## Co3 N4 W1 (Pmn21, orthorhombic)
r2SCAN results
bulk modulus: 145 GPa

## Na1 O24 Tc1 Y11 Zr3 (P1, triclinic)
HSE06 results
computed band gap: 3.0 eV

## Ge2 Se1 Te1 (R3m, rhombohedral)
r2SCAN results
density: 5.66 g/cm³
energy above competing phases: 65 meV/atom
cohesive energy: 3.22 eV/atom

## B1 Sc3 Te2 Ti3 (P-62m, hexagonal)
r2SCAN results
formation energy: -0.8 eV/atom